Computed values

two-atom system of uncharged B and Ba in free space, energies in the center-of-mass system, collision at zero impact parameter, lowest state found | scalar-relativistic CCSD(T) (remark: not checked against measurements) | distance of closest approach (at 1 eV): 1.924 Å | distance of closest approach (at 3 eV): 1.729 Å | distance of closest approach (at 10 eV): 1.451 Å | distance of closest approach (at 30 eV): 1.186 Å | distance of closest approach (at 100 eV): 0.891 Å | distance of closest approach (at 300 eV): 0.637 Å
non-crystalline In-Zn oxide of metal composition In:Zn = 5:1, In atom (neighbours O at 2.12, 2.18, 2.22, 2.25 and 2.30 Å; nearest metal Zn at 2.88 Å; 1.95 Å from the defect) with the most spin in its sphere at an O vacancy (charge +1; the missing O was bonded to 1 In and 2 Zn; nearest metals Zn at 1.8 Å, In at 2.0 Å, Zn at 2.3 Å, In at 3.1 Å and In at 3.6 Å) | LAK on r²SCAN geometries (remark: not checked against measurements; a learned potential made the glass; it may ionize in a larger cell; the isotropic part lacks core polarization; this form is never the stable one in HSE06) | isotropic ¹¹⁵In hyperfine coupling: 2054 MHz | principal ¹¹⁵In hyperfine value (smallest in size): 1977 MHz | principal ¹¹⁵In hyperfine value (middle in size): 1981 MHz | principal ¹¹⁵In hyperfine value (largest in size): 2203 MHz
an O vacancy near the interface of amorphous HfO2 on amorphous InGa3Zn2O8, 0.7 Å into the amorphous InGa3Zn2O8 from interface 1, total charge 0, reaction: the O vacancy + H2 → 2 H on its cations | RPBE (remark: one path at one site in one model; an end point may not be fully relaxed; the products have a lower arrangement; not checked against measurements) | energy of the final state relative to the neutral site alone and H2 in the gas: 1.81 eV
(Mg, Ta)-codoped w-AlN with Mg on 33.3% and Ta on 16.7% of cation sites, stress-free, single Al24Mg16Ta8N48 special quasirandom structure, lowest-barrier path found without constraints for polarization reversal in 48 formula units | HSE06 on r²SCAN+rVV10 geometries (remark: not checked against measurements; the saddle is unconfirmed) | switching barrier: 9.6 meV per formula unit
the reaction Rh(MeCp)(chd)* → Rh(chd)* + (MeCp)* on Rh(111), chd: 1,3-cyclohexadiene | rev-vdW-DF2 (remark: this method missed its lab check; the path may rise further; only an estimate, as no saddle converged) | activation barrier from the adsorbed reactant: 0.34 eV | energy of the transition state relative to the gas-phase reactant: -1.01 eV
reaction ScBr* → Sc* + Br* on Al/Sc-terminated Al3Sc(111) precovered with 12.1 N per nm², slab area 1.16 × 10⁻¹⁴ cm² per cell | optB88-vdW//rev-vdW-DF2 (remark: the same calculation in rev-vdW-DF2 missed its lab check on clean surfaces' barriers; the surface itself rearranges; the layer rearranges into a higher form than its reference, and a lower one may exist; the layer rearranges into a lower form than its reference; an adsorbed state may be short-lived; the layer has a lower arrangement that the search missed; the barrier may be too high, as the path starts above the reactants' lowest state; the saddle has no imaginary mode on a rigid slab; may include a further rebuilding of the surface) | reverse activation barrier from the separately adsorbed products: 0.71 eV
PF3 adsorbed on the Mo(110) surface | optB88-vdW//rev-vdW-DF2 (remark: the same calculation in rev-vdW-DF2 missed its lab check) | adsorption energy (negative if bound): -1.53 eV | formation energy (against HF(g), PH3(g) and H2(g)): -3.07 eV
TiO2 (amorphous), reaction Ti-O + NH3 → Ti-NH2 + H-O of one molecule with one Ti-O bond, before exposure to the molecule, at a single typical 1.92 Å bond, target Ti 6-fold coordinated by O, leaving O 3-fold by Ti at 97° and 155° to the bond | r²SCAN+rVV10 (remark: a learned potential made the glass) | Bader charge of the attacked Ti: 2.31 e | Bader charge of the leaving O: -1.18 e
amorphous In-Ga oxide (In:Ga = 1:1), O atom (bonded to 2 In and 1 Ga; 3.24 Å from the defect) at interstitial H (charge -1; as H on metal; nearest metals Ga at 1.8 Å, In at 2.0 Å, In at 2.7 Å, In at 3.1 Å and In at 3.4 Å) | r2SCAN (remark: such values missed their lab check; a learned potential made the glass; usually not the lowest form at this charge; includes a lasting rearrangement of the glass) | quadrupole coupling C_Q of ¹⁷O: 5.28 MHz | field-gradient asymmetry η: 0.31
ferroelectric Pca2_1 Hf0.5Zr0.5O2(001) film sandwiched between Ti-terminated TiN(111) electrodes under short-circuit conditions, abrupt-interface monodomain model, ordered alloy 8 cation planes thick, TiN (rock salt) epitaxially strained to the film, P vs. cubic fluorite, added N coverage of 1/2 per outermost cation at the upper interface, P toward the lower interface | r²SCAN+rVV10 (remark: not checked against measurements; the film became distorted at an interface; the reference film became distorted at an interface; includes any change in the interface's reconstruction) | energy change from the stoichiometric interface (relative to N2 at 0 K, uncorrected): -3.85 eV per N added
non-crystalline Ga-Zn oxide of metal composition Ga:Zn = 5:1, O atom (bonded to 2 Ga and 1 Zn; 2.77 Å from the defect) at an O vacancy holding two H (charge +2; as one H on metal and a hydroxyl; the missing O was bonded to 2 Ga and 2 Zn; nearest metals Ga at 1.8 Å, Zn at 2.2 Å, Ga at 2.3 Å, Zn at 2.5 Å and Ga at 3.2 Å) | HSE06 on r²SCAN geometries (remark: such values missed their lab check; a learned potential made the glass) | quadrupole coupling C_Q of ¹⁷O: 5.73 MHz
MgO, point defect Fe_Mg | DD-RSH-CAM (remark: this method missed its lab check on levels) | zero phonon line (hole capture at charge 0): 4.69 eV | relaxation energy (hole capture at charge 0): 1.36 eV | mean phonon energy (hole capture at charge 0): 77 meV | lower bound on the Huang Rhys factor (hole capture at charge 0): 17.7 | classical barrier to nonradiative capture (hole capture at charge 0): 2.04 eV | emission peak if radiative (hole capture at charge 0): 3.33 eV